DFT results

Within LDA, neutral F_i in CoPbO6At [P312, No. 149] (27-atom supercell, referenced to the pure elements) (remark: doubtful: it includes the strain energy of another functional's geometry) is found to have a formation energy of -1.51 eV. Within HSE06, a neutral Pd vacancy (12-fold site) in Pd6SnSb2 [P-62m] (27-atom cell, from the pure elements) (remark: doubtful: it includes the strain energy of another functional's geometry) is found to have a formation energy of 1.30 eV. Within r2SCAN-L, neutral V_Hf (site 1 of 2) in Hf2ZrTiS8 [P3m1, No. 156] (36-atom supercell, referenced to the pure elements) (remark: doubtful: it includes the strain energy of another functional's geometry) is found to have a formation energy of 7.64 eV. Neutral Ge_Ir (site 2 of 3) in Y2Ir4GeSi3 [P-4m2, No. 115] (30-atom supercell, referenced to the pure elements) was studied in r2SCAN+SOC (remark: doubtful: it includes the strain energy of another functional's geometry), where its formation energy equals 2.55 eV. Within WC, neutral V_Si (site 3 of 3) in a sheet of silicon arsenide (arsenic-rich, 36 atoms/cell) (remark: doubtful: it includes the strain energy of another functional's geometry) is found to have a formation energy of 1.92 eV. Within PET-OMat-S (machine-learned potential), a neutral Se-on-Te antisite (site 1 of 2) in Ge6S3SeTe2 [P1] (24-atom cell, from the pure elements) (remark: doubtful) is found to have a formation energy of -0.32 eV. Neutral Sc_i in Sc6PtBi2 [P31m, No. 157] (27-atom supercell, referenced to the pure elements) was studied in LDA (remark: doubtful: it includes the strain energy of another functional's geometry), where its formation energy equals 1.47 eV. Within PBEsol, neutral V_Pt (8-fold site) in Ca2ZrPt3Ge4 [P-4m2, No. 115] (30-atom supercell, referenced to the pure elements) is found to have a formation energy of 2.76 eV. Within r2SCAN+D3(BJ)-ATM, a neutral Sr vacancy (site 1 of 2) in Sr3ScIn12 [P4/mmm] (32-atom cell, from the pure elements) is found to have a formation energy of 2.14 eV. Neutral Cs_K in CsKCd2P2 [P-3m1, No. 164] (24-atom supercell, referenced to the pure elements) was studied in PBEsol, where its formation energy equals 0.24 eV. A neutral Mo vacancy in WMoO4 [P-6m2] (under +2% of biaxial strain in the (0001) plane, 24-atom cell, from the pure elements) was studied in r²SCAN (remark: doubtful: it includes the strain energy of another functional's geometry), where its formation energy equals 6.04 eV. Neutral Ga_V in VRu2Ga [Fm-3m, No. 225] (32-atom supercell, referenced to the pure elements) was studied in PET-MAD-S 1.6 (machine-learned potential), where its formation energy equals 0.78 eV. Within rMS-RPBEl, neutral H_i in Ba2Pt3PdZn4 [P-4m2, No. 115] (30-atom supercell, referenced to the pure elements) (remark: doubtful: it includes the strain energy of another functional's geometry) is found to have a formation energy of 0.40 eV. Within rMS-RPBEl, neutral V_Sn (site 2 of 4) in Sn4Si4CGe7 [Pm, No. 6] (32-atom supercell, referenced to the pure elements) (remark: doubtful: it includes the strain energy of another functional's geometry) is found to have a formation energy of 1.90 eV. A neutral W interstitial in NbWIrO9 [P3] (36-atom cell, from the pure elements) was studied in PET-OMAD-S (machine-learned potential), where its formation energy equals -6.70 eV. Neutral V_Sc in ScHfPt4In2 [P-6m2, No. 187] (32-atom supercell, referenced to the pure elements) was studied in r2SCAN+SOC (remark: doubtful: it includes the strain energy of another functional's geometry), where its formation energy equals 4.49 eV. Within rev-vdW-DF2, neutral V_Nb (site 2 of 4) in Nb4WCr3N4 [P4mm, No. 99] (48-atom supercell, referenced to the pure elements) (remark: doubtful: it includes the strain energy of another functional's geometry) is found to have a formation energy of 3.44 eV. Neutral Cu_i in SnAl2O4 [Ama2, No. 40] (42-atom supercell, referenced to the pure elements) was studied in SevenNet-l3i5 (machine-learned potential), where its formation energy equals 1.99 eV. Neutral Au_Cd in Cs2AuCdO [P-1, No. 2] (30-atom supercell, referenced to the pure elements) was studied in PBEsol, where its formation energy equals 0.41 eV. Within PBEsol, a neutral Fe vacancy in Mg2FeO4 [I41/amd] (28-atom cell, from the pure elements) is found to have a formation energy of 7.56 eV. A neutral Pd vacancy (site 5 of 5) in HfPd14Ag [P4/mmm] (32-atom cell, from the pure elements) was studied in HSE06 (remark: doubtful: it includes the strain energy of another functional's geometry), where its formation energy equals 1.38 eV. Neutral V_Bi in BaAu3Bi3 [P6_3/m, No. 176] (28-atom supercell, referenced to the pure elements) was studied in PET-OMat-S (machine-learned potential), where its formation energy equals 0.86 eV. Within r²SCAN, neutral Zn_i in Zn2SnSe4 [P-42m, No. 111] (28-atom supercell, referenced to the pure elements) is found to have a formation energy of 0.21 eV. Within r²SCAN, a neutral K vacancy in KNaHgTe2 [I-4m2] (25-atom cell, from the pure elements) is found to have a formation energy of 3.09 eV. Within HSE06+D3(BJ), a neutral Te vacancy in Hf3TiSe6Te2 [P2/m] (24-atom cell, from the pure elements) (remark: doubtful: it includes the strain energy of another functional's geometry) is found to have a formation energy of 3.56 eV. Neutral V_Ni (12-fold site) in HfTiNi2Si2 [Pmn2_1, No. 31] (24-atom supercell, referenced to the pure elements) was studied in PET-OMat-S (machine-learned potential), where its formation energy equals 2.03 eV. Within LDA, neutral V_Ga (site 1 of 3) in a sheet of ordered In0.25Ga0.75Se (32-atom supercell, referenced to the pure elements) (remark: doubtful: it includes the strain energy of another functional's geometry) is found to have a formation energy of 1.84 eV. Within r²SCAN, a neutral H interstitial in V6MnCo [P4/mmm] (32-atom cell, from the pure elements) is found to have a formation energy of 0.11 eV. Neutral V_In in Ni9In2Sb [P4/mmm, No. 123] (48-atom supercell, referenced to the pure elements) was studied in PBEsol, where its formation energy equals 3.06 eV. A neutral In-on-Ag antisite (10-fold site) in Ag12In6Sn [R-3] (38-atom cell, from the pure elements) was studied in r²SCAN, where its formation energy equals -0.13 eV. Neutral V_Nb in LaNb2Ni9 [C2/m, No. 12] (36-atom supercell, referenced to the pure elements) was studied in PET-OMat-S (machine-learned potential), where its formation energy equals 2.11 eV. Neutral O_i in Ti10CuSb5 [C2, No. 5] (32-atom supercell, referenced to the pure elements) was studied in r²SCAN, where its formation energy equals -4.32 eV.